Computed values

At the PBE level, Ge₉C (R3m, No. 160) shows a θD from elastic constants of 355.7 K.
According to SevenNet-l3i5 (machine-learned potential), BaAg₂SnS₄ (I222, No. 23) (-0.5% biaxial strain in the (001) plane) has a ΔE vs. the undeformed cell of 0.233 meV atom⁻¹ and an average in-plane stress (tensile positive) of -0.278 GPa.
According to PBEsol, NiPd (P-6m2, No. 187) has an E_form of 0.10 eV/atom.
At the PET-OMat-S (machine-learned potential) level, Ga₃AlP₂As₂ (Fmm2, No. 42) shows a mean atomic volume of 22.2 Å^3/atom.